With DFT (PBEsol), we obtain for antipolar orthorhombic (Pbca) ZrO2 with Ge on 12.5% of the cation sites, with the dopants clustered on neighbouring sites (fully relaxed Zr₂₈Ge₄O₆₄ supercell) (remark: not checked against measurements) a shortest axis of the pseudocubic unit cell of 4.980 Å, an intermediate pseudocubic lattice parameter of 5.040 Å and a longest pseudocubic lattice parameter of 5.242 Å.
With DFT (r2SCAN), we obtain for the O atom (of those within 4 Å) whose 1s level changes most at an O vacancy (charge 0) in InGaZnO₄ quenched into the amorphous state at 3 K ps⁻¹ (remark: such values missed their lab check; a learned potential made the glass; some sites may ionize in a larger cell; some sites include a lasting rearrangement of the glass) an absolute value of C_Q(¹⁷O), averaged over 27 sites of 3.82 MHz, a lower end of the range of ¹⁷O C_Q magnitudes across 27 sites of 1.46 MHz, a ¹⁷O NMR quadrupolar coupling magnitude abs(C_Q), highest of 27 sites of 5.67 MHz, a variability (1 SD) in the magnitude of the ¹⁷O QCC (C_Q) across 27 sites of 1.18 MHz, an unsigned ¹⁷O QCC (C_Q), avg. of the 3 O(2 Ga, 2 Zn) sites of 2.50 MHz and a size of the quadrupole coupling C_Q of ¹⁷O (mean over the 6 sites where it's bonded to 1 In, 1 Ga and 1 Zn) of 4.39 MHz.
With ωB97M-V/SMD//B3LYP-D4, we obtain for the third transition state in the aqueous cleavage of the Si-O bond of Si(OH)3-OZr(OH)3 (a cluster model of a silicate of Zr) by water (helped by H3PO4) (3 further explicit waters, etchant at 1 mol/L, associative path; at this point: Si-O breaks) a Wiberg index of the scissile Si–O bond to the leaving group of 0.25, a q_IAO(central Si) of 1.90 e and a leaving-oxygen IAO charge of -0.85 e.
Calculations on the reaction Si-C + HBr → Si-Br + H-C of one molecule with one Si-C bond in SiBCN glass (H atomic fraction 8%, model stoichiometry Si₂₈B₂₄N₅₄C₈H₁₀) (at the transition state for a single 1.93 Å bond selected for its low TS energy, attacked Si coordinated by 3 N and 1 C, leaving C by 2 B and 2 Si at 95°, 112° and 129° to that bond) with r2SCAN+rVV10 (remark: the glass is a bond-switching model) yield a partial charge of the attacked silicon from Bader analysis of 2.92 e, a Bader charge on the leaving C atom of -2.30 e, a Bader effective charge of the Br atom originating from the molecule of -0.42 e and a q_Bader(transferred H) of 0.21 e.
Calculations on gaseous Sn(NMe2)⁺ (singlet, cation of: (dimethylamido)tin) with ωB97X-D3(BJ) yield a zero-point vibrational energy of 2.235 eV.
Calculations on the reaction [C4H7O2]* + Ru(tmm)(CO)3 → [C4H7O2]Ru(tmm)(CO)2* + CO (Ru(tmm)(CO)3 = tricarbonyl(trimethylenemethane)ruthenium) at a full inhibitor layer of butanoic acid (bound by nPrCOOH + OH* → C4H7O2* + H2O; 0.7 per nm²) on SiOCH model surface of methylated a-SiO₂ (2.8 Si-CH₃/nm², 1.4 OH/nm²) (cell footprint 1.45 nm², gas pressure set to 10 Pa) with transition-state theory on ωB97M-V//r2SCAN+rVV10 (remark: not checked against measurements; an unconfirmed saddle; one patch of a glass that a learned potential made; the slab may have a lower form; with estimated vibrations) yield a log10 of the net rate per site in s⁻¹ at 150 °C, for this reaction in the absence of competing ones of -16.8, a log10 of the net rate per site in s⁻¹ at 250 °C, for this reaction in the absence of competing ones of -13.7 and a log10 of the net rate per site in s⁻¹ at 350 °C, for this reaction in the absence of competing ones of -11.6.
Calculations on an O atom (neighbours Ga at 1.89 Å (which has 4 O), Ga at 1.89 Å (3 O), Ga at 1.90 Å (4 O); 3.35 Å from the defect) at an O vacancy holding one H (charge 0; as H on metal; the missing O was bonded to 3 Ga; nearest metals Ga at 1.7 Å, Ga at 1.9 Å, Ga at 2.1 Å, Ga at 3.4 Å and Ga at 3.5 Å) in amorphous oxide of Ga and Zn in the atomic ratio 5:1 with HSE06 on r2SCAN geometries (remark: not checked against measurements; a learned potential made the glass; it may ionize in a larger cell; this form is never the stable one in HSE06) yield an isotropic ¹⁷O hyperfine constant a_iso of -59.7 MHz, a principal ¹⁷O hyperfine coupling constant of smallest magnitude of -54.4 MHz, an intermediate-magnitude principal value of the ¹⁷O hyperfine tensor of -54.7 MHz and a ¹⁷O hyperfine tensor eigenvalue of greatest magnitude of -69.9 MHz.
Calculations on the aqueous ligand exchange [Cr(H₂O)₆]³⁺ + C₆H₄O₂²⁻ → [Cr(C₆H₄O₂)(H₂O)₄]⁺ + 2 H₂O (ligand, in any protonation state: catecholate) with PBE0-D3(BJ)/SMD//B3LYP-D4 with no outer waters (remark: the same calculation in ωB97M-V/SMD missed its lab check; the method's mean absolute error on like measurements is 8.8 log units) yield a log₁₀ K_bind (25 °C) of 46.2.
Calculations on the reaction Si(OH)(OtBu)3 → Si(OH)(OtBu)2* + OtBu* (Si(OH)(OtBu)3 = tris(tert-butoxy)(hydroxy)silane) on clean (110) facet of Mo (cell footprint 1.12 nm², gas pressure set to 10 Pa) with transition-state theory on rev-vdW-DF2//r2SCAN+rVV10 (remark: this method missed its lab check on sticking probabilities; crowded by its periodic images; the adsorbed molecule has a nearly broken bond; with estimated vibrations) yield an Arrhenius activation energy referenced to the adsorbed state at 250 °C of 0.17 eV and a log10 of the surface reaction rate constant relative to the adsorbed state, k in s⁻¹, T = 250 °C of 10.9.
With r2SCAN+rVV10, we obtain for orthorhombic Pca2₁ ZrO₂ with Si on 6.25% of cation sites, the dopants ordered in consecutive neighbouring cation planes perpendicular to the polar phase's b axis (at zero stress, Zr₃₀Si₂O₆₄ supercell without domain walls, tensor axes: 1 long axis, 3 along P (P = 0 in fluorite)) a frozen-ion piezoelectric constant e33 of 0.56 C m⁻², an internal-strain contribution to the piezoelectric constant e33 of -2.73 C m⁻² and a clamped-ion C33 of 434 GPa.
With rev-vdW-DF2, we obtain for the reaction Cu(dmap)2* → Cu(CH3N(CH3)CH2C(CH3)O)(dmap)* + H* on Al-terminated θ-CuAl2(001) precovered with 3.8 CH3 per nm² (1.83 nm² cell, dmap: 1-dimethylamino-2-propoxide) (remark: this method missed its lab check on clean surfaces' barriers; the barrier may be too high, as the path starts above the reactants' lowest state; the surface itself rearranges; the layer rearranges into a higher form than its reference, and a lower one may exist; the search may have missed a lower arrangement of the layer; it binds differently on the clean surface) a ΔETS relative to the clean surface (gas-phase reference for both) of 0.45 eV.
Calculations on acetic acid adsorbed on H-terminated Si(100)-(2×1), one H per surface dimer atom (supercell area of 1.18 nm²) with r2SCAN+rVV10 yield a Δμz of the cell on adsorption, with z along the outward normal and positive meaning positive end outward of 0.28 e Å, a ZPE correction to the adsorption energy of 0.02 eV and a ΔS_ads (harmonic, 250 °C, 1 bar) of -145 J/(mol K).
Calculations on rutile TiO2 with 1 Ge for Ti in 8 formula units ((101) film clamped to the lattice of IrO2, space group P-1, the ideal rutile cell's axes) with r2SCAN+rVV10 (remark: this method missed its lab check; r2SCAN+rVV10 missed a lab check of how strain shifts anatase's soft mode; undoped rutile TiO2 comes out much too soft) yield a frequency of the soft mode polarized along a of 84 cm^-1, a soft-mode frequency along the b axis of 84 cm^-1, a wavenumber of the soft transverse optical phonon polarised along c of 110 cm^-1, a ratio of the soft-mode dielectric strength to the ionic permittivity along a of 0.27, a proportion of the ionic dielectric response along b arising from the soft phonon of 0.12 and a fraction of the c-axis ionic permittivity due to the soft mode of 0.40.
Calculations on a Zn atom (bonded to 4 O at 1.91 to 2.06 Å) in a-InGaZnO (In:Ga:Zn = 4:2:3) (melt-quench model no. 3, without defects) with LAK on r2SCAN geometries (remark: such values missed their lab check; a learned potential made the glass) yield a ⁶⁷Zn NMR quadrupolar coupling parameter C_Q of -17.7 MHz.
With LAK ΔSCF on r2SCAN geometries, we obtain for an O atom (neighbours Ga at 1.83 Å (which has 5 O), Ga at 1.88 Å (4 O), In at 2.14 Å (6 O); 2.69 Å from the defect) at interstitial H (charge -1; as H on metal; nearest metals Zn at 1.7 Å, Ga at 1.9 Å, Zn at 2.6 Å, Ga at 2.9 Å and In at 3.0 Å) in a-InGaZnO (In:Ga:Zn = 1:2:1) (remark: not checked against measurements; a learned potential made the glass; usually not the lowest form at this charge; includes a lasting rearrangement of the glass; without the cell's charged background, about 0.2 eV higher per unit of positive charge) an O 1s BE shift vs. mean O BE of the defect-free film of -0.83 eV.
Calculations on the sublimation Y2(C4H14NSi2)6(s) → Y2(C4H14NSi2)6(g) (C4H14NSi2 has SMILES C[SiH](C)[N-][SiH](C)C) (molecular crystal, space group P1̄, Z = 2 in the primitive cell) with rev-vdW-DF2 (remark: this method missed its lab check on differences between like compounds) yield a zero-point energy difference (gas − solid) of -3.1 kJ/mol.
With DFT (r2SCAN), we obtain for an oxygen-site vacancy (V_O) in monoclinic ZrO₂ in P2₁/c, no. 14 (O site surrounded by 3 Zr atoms averaging 2.09 Å away, m_tot(q = +1) = 1 μB, m_tot(q = 0) = 0 μB, q = 0 not in its ground-state configuration) (remark: the host also self-traps holes; such barriers missed their lab check, and real ones can be far lower) a classical hole-capture energy barrier from the crossing of the configuration-coordinate curves, initial charge 0 of 1.92 eV and a hole capture barrier from Marcus theory (initial charge state 0) of 2.08 eV.
With DFT (r2SCAN), we obtain for the hydrogen-hydrogen pair (Hᵢ–Hᵢ) in Hf1 O4 Si1 in I4₁/amd, no. 141 (charge -2, C2 symmetry, local vibrational mode: the 3rd highest of 4, shared by the defect's H and H) an ω_harm of 1386 cm^-1.
With DFT (r2SCAN), we obtain for rock salt Al0.83Sc0.17N with O on 12.5% of the anion sites and compensating vacancies on 4.17% of the cation sites (stress-free, one quasi-random Al38Sc8N42O6 cell) (remark: the same calculation in r2SCAN+rVV10 missed its lab check) an energy above the wurtzite phase of 227.3 meV per formula unit.
Calculations on A15 Mo3Os in Pm-3n (r2SCAN structure) with LAK + Boltzmann transport with a constant relaxation time (remark: the same calculation in r2SCAN missed its lab check on Hall coefficients for a constant mean free path; the mean Hall coefficient's sign depends on the scattering that is assumed) yield a 295 K ordinary Hall coeff. (low field, − for electrons, + for holes) of 0.487 ×10⁻¹⁰ m³/C.
With r2SCAN+rVV10//rev-vdW-DF2, we obtain for AlH₃Br adsorbed on the (110) facet of Al₃Ti with Al as the terminating layer (remark: the same calculation in rev-vdW-DF2 missed its lab check; some starts fell apart, so it may be short-lived) a formation energy with Al(s), HBr(g) and H₂(g) as reference states of -2.37 eV.
Calculations on a vacant O site with 2 hydrogen atoms introduced, located close to where amorphous Al₂O₃ meets the (001) face of bixbyite In₂O₃ (depth into In₂O₃ (bixbyite) from interface 1: 2.4 Å) with DFT (r2SCAN) (remark: one site in one model; the passivant doesn't stay bonded at the defect; a nearby site is lower; a lower state of another sort isn't counted; its depth differs with its charge; not checked against measurements) yield a binding energy (positive if bound) relative to 2 separate atoms of interstitial H 7.3 Å into the bixbyite In2O3 (Fermi level at the VBM of bixbyite In2O3) of -0.78 eV and a binding energy (positive if bound) relative to 2 separate atoms of interstitial H 7.3 Å into the bixbyite In2O3 (Fermi level at mid-gap of bixbyite In2O3) of -0.78 eV.
Calculations on a chlorine-on-nitrogen substitution (Cl_N) in α-GaN (in the q = +2 charge state) with DFT (PBEsol) yield an on-site force constant of Cl along the softest direction of 8.9 eV/Å², a Cl self-force constant in the principal direction of intermediate stiffness of 8.9 eV/Å² and an on-site force constant of Cl along the stiffest direction of 9.0 eV/Å².
Calculations on oxygen interstitial defect in a-In-Ga-O, In/Ga = 1/2 (local structure when q = 0: peroxide unit, O–Ga/O–In = 1.95/2.20 Å for one O and 2.02/2.17 Å for the other) with HISS (remark: a learned potential made the glass; not checked against measurements, and a related check on crystals missed; a single hole may be bound too weakly; one site in one model) yield a (0/−1) thermodynamic transition level below the conduction band edge of 1.10 eV, a (−1/−2) thermodynamic transition level below the conduction band edge of 1.94 eV, a (0/−1) thermodynamic transition level above the valence band edge of 2.77 eV and a (−1/−2) thermodynamic transition level above the valence band edge of 1.94 eV.
Calculations on the reaction O-H* + MoCl5 → O-MoCl4* + HCl at a full inhibitor layer of acetic acid (bound by AcOH + OH* → C2H3O2* + H2O; 4.1 per nm²), less one molecule per cell, on a-TiO₂ with an OH site density of 4.1 sites/nm² (supercell area of 1.46 nm²) with HSE06-D3(BJ)//r2SCAN+rVV10 (remark: not checked against measurements; one patch of a glass that a learned potential made) yield an E(separated products) − E(separated reactants) of -1.27 eV.
With harmonic transition-state theory on rev-vdW-DF2, we obtain for the reaction Ir(EtCp)(cod)* → Ir(cod)* + (EtCp)* on Ir(211) (cod: 1,5-cyclooctadiene) (remark: this method missed its lab check on barriers) a log10 k_fwd (s⁻¹) at 200 °C of 8.0, a log10 k_fwd (s⁻¹) at 300 °C of 9.0, a log10 k_fwd (s⁻¹) at 400 °C of 9.7, a lg(k_rev/s⁻¹) at 300 °C, site-normalised, unit coverages of -7.1 and a log10 of the reactive sticking probability at 300 °C of 0.0.
With r2SCAN+rVV10, we obtain for RuO4 adsorbed on bare TiN(100) (coverage 0.86 per nm², intact) (remark: partly dissociated, with a bond stretched by over 18%) a distortion energy of the surface on adsorption of 4.60 eV, a deformation energy of the adsorbate of 10.65 eV, an interaction energy of adsorbate and substrate frozen in their adsorbed geometries of -24.00 eV, a nonlocal correlation contribution to the adsorption energy (dispersion) of -0.42 eV, a zero-point energy change upon adsorption (ΔZPE) of 0.01 eV and a largest harmonic wavenumber of the adsorbed species of 786 cm^-1.
With rev-vdW-DF2, we obtain for adsorbed CCHCC on Al/Ir-terminated IrAl(110) (remark: this method missed its lab check) a reaction energy of formation from gaseous CH₄ and gaseous H₂ of 6.56 eV.
Calculations on Al(EtCp)Cl2 adsorbed on Al/Ni-terminated NiAl(110) with optB88-vdW//rev-vdW-DF2 (remark: the same calculation in rev-vdW-DF2 missed its lab check on binding energies) yield a harmonic free energy of adsorption at 10 Pa and 200 °C of -0.52 eV, a harmonic free energy of adsorption at 10 Pa and 300 °C of -0.24 eV and a harmonic free energy of adsorption at 10 Pa and 400 °C of 0.02 eV.
With transition-state theory on optB88-vdW//r2SCAN+rVV10, we obtain for the reaction Ge-H* + Ge2H6 → Ge-GeH2(GeH3)* + H2 on Ge(100)-(2×1), with one H on each dimer atom (1.28 nm² cell, gas at 10 Pa) (remark: not checked against measurements) a lg(k_des/s⁻¹) for gaseous product desorption, T = 250 °C of 11.4.
Calculations on the reaction HfCp(NMe2)3 → Hf(C5H5)(NMe2)2* + NMe2* (HfCp(NMe2)3 = (cyclopentadienyl)tris(dimethylamido)hafnium) at a full inhibitor layer of benzotriazole (bound by benzotriazole → C6H4N3* + ½ H2; 4.7 per nm²), less one molecule per cell, on clean (111) facet of Cu (cell footprint 1.48 nm², gas pressure set to 10 Pa) with transition-state theory on optB88-vdW//r2SCAN+rVV10 (remark: not checked against measurements; a surface atom is drawn up, over an unknown barrier; from a constrained structure, not a true saddle; the final products' energy is unknown; the inhibitors move aside, over an unknown barrier; with estimated vibrations) yield a log10 of the net rate per site in s⁻¹ at 150 °C, for this reaction in the absence of competing ones of -28.0, a log10 of the net rate per site in s⁻¹ at 250 °C, for this reaction in the absence of competing ones of -23.7 and a log10 of the net rate per site in s⁻¹ at 350 °C, for this reaction in the absence of competing ones of -20.7.
Calculations on Ti-doped monoclinic ZrO₂ (P21/c) with 6.25% of cation sites substituted (Zr₃₀Ti₂O₆₄ SQS supercell, one configuration, matched to the polar phase's (001) plane at -3% biaxial strain, own lowest-energy orientation) with DFT (LDA) (remark: not checked against measurements) yield a direction-averaged clamped-strain static permittivity of 19.3, a clamped static out-of-plane κ for the long axis along the film normal and the 2-fold axis in the film plane of 16.1, an orientationally averaged ε∞ of 5.48, an ε_min^S (static, smallest principal value) of 15.9, an intermediate principal component of the static permittivity tensor (clamped) of 20.3 and a largest eigenvalue of the static dielectric tensor at fixed strain of 21.7.